First-principles data

Ta2WCN2 (Amm2, No. 38), (010) surface plane, 5.8 Å thick film
functional: PBEsol
density of electronic states g(E) within roughly 0.2 eV on either side of the Fermi level: 0.512 states/eV per atom

AgCuAl (Imm2), (100) surface, 9.1 Å film
functional: r2SCAN+rVV10
density of electronic states g(E) within roughly 0.2 eV on either side of the Fermi level: 0.373 states/eV per atom

Sn, slab cut parallel to the (001) plane, ≈9 Å thick, Sn → As substitution at the outermost Sn sites
functional: PBEsol
density of electronic states g(E) within roughly 0.2 eV on either side of the Fermi level: 0.634 states/eV per atom

Ti2Te2P (R-3m, No. 166), nanosheet, 2-layer
functional: optB88-vdW
density of electronic states g(E) within roughly 0.2 eV on either side of the Fermi level: 0.461 states/eV per atom

Cu2GeTe3 (Imm2, No. 44)
functional: r2SCAN
density of electronic states g(E) within roughly 0.2 eV on either side of the Fermi level: 0.151 states/eV per atom

SrYCoO4 (I4mm, No. 107), (100) surface plane, 7.4 Å thick film
functional: PBEsol
density of electronic states g(E) within roughly 0.2 eV on either side of the Fermi level: 0.382 states/eV per atom

HfNb2C3 (C2/m, No. 12), (100) surface plane, 4.8 Å thick film
functional: PBE
remark: doubtful
density of electronic states g(E) within roughly 0.2 eV on either side of the Fermi level: 0.665 states/eV per atom

Mg2Cu3Si (P6_3/mmc, No. 194), (10-10) surface plane, 12.9 Å thick film
functional: r2SCAN
density of electronic states g(E) within roughly 0.2 eV on either side of the Fermi level: 0.272 states/eV per atom

MnS2 (Pa-3, No. 205), (001) surface plane, 5.5 Å thick film
functional: PBE
remark: doubtful
density of electronic states g(E) within roughly 0.2 eV on either side of the Fermi level: 0.173 states/eV per atom
spin polarization ratio near the Fermi energy: -99.38 %

AlCu (Pmmn, No. 59), (001) surface plane, 10.3 Å thick film
functional: PBE+D4
density of electronic states g(E) within roughly 0.2 eV on either side of the Fermi level: 0.357 states/eV per atom

Ag, (0001) film, about 7 Å thick, with Cu for the outermost Ag
functional: PBE
density of electronic states g(E) within roughly 0.2 eV on either side of the Fermi level: 0.353 states/eV per atom

Sc2Ta2GaAs (F222, No. 22), (110) surface plane, 9.1 Å thick film
functional: PBE
density of electronic states g(E) within roughly 0.2 eV on either side of the Fermi level: 0.617 states/eV per atom

ordered W0.5Mo0.5 (Cmmm, No. 65), (100) surface plane, 11.1 Å thick film
functional: vdW-DF-cx
density of electronic states g(E) within roughly 0.2 eV on either side of the Fermi level: 0.899 states/eV per atom

CuO (P4_2/mmc, No. 131)
functional: LDA
density of electronic states g(E) within roughly 0.2 eV on either side of the Fermi level: 0.529 states/eV per atom
mean Fermi velocity ⟨vF⟩: 3.143 10⁵ m/s

CoNi2Si6 (I4/mmm)
functional: PBEsol
density of electronic states g(E) within roughly 0.2 eV on either side of the Fermi level: 0.165 states/eV per atom

Ru2IrCo (I4/mmm, No. 139)
functional: PBEsol
density of electronic states g(E) within roughly 0.2 eV on either side of the Fermi level: 1.249 states/eV per atom
mean Fermi velocity ⟨vF⟩: 4.128 10⁵ m/s

rutile VO2 (P42/mnm), (100) surface, 4.5 Å film
functional: PBEsol
density of electronic states g(E) within roughly 0.2 eV on either side of the Fermi level: 0.382 states/eV per atom
spin polarization ratio near the Fermi energy: 99.34 %

TaSi2, (0001) film, about 9 Å thick, with As for the outermost Si
functional: revPBE
density of electronic states g(E) within roughly 0.2 eV on either side of the Fermi level: 0.320 states/eV per atom

HfMoCN (P3m1, No. 156), (11-20) surface plane, 8.9 Å thick film
functional: r2SCAN
density of electronic states g(E) within roughly 0.2 eV on either side of the Fermi level: 0.545 states/eV per atom

NaBa3N (P63/mmc)
functional: rev-vdW-DF2
density of electronic states g(E) within roughly 0.2 eV on either side of the Fermi level: 0.699 states/eV per atom

WMo2, (110) film, about 9 Å thick, with Re for the outermost Mo
functional: LDA
density of electronic states g(E) within roughly 0.2 eV on either side of the Fermi level: 0.970 states/eV per atom

Co2ZrSi2 (I4/mmm, No. 139), (100) surface plane, 3.7 Å thick film
functional: vdW-DF-cx
density of electronic states g(E) within roughly 0.2 eV on either side of the Fermi level: 0.897 states/eV per atom

LiFe6Ge4 (R-3m, No. 166), (0001) surface plane, 6.4 Å thick film
functional: PBEsol
density of electronic states g(E) within roughly 0.2 eV on either side of the Fermi level: 0.739 states/eV per atom
spin polarization ratio near the Fermi energy: -32.81 %
highest spin moment of any atom: 1.950 Bohr magnetons

AuIn4 (Ccce, No. 68), (110) surface plane, 11.3 Å thick film
functional: r2SCAN
remark: doubtful
density of electronic states g(E) within roughly 0.2 eV on either side of the Fermi level: 0.354 states/eV per atom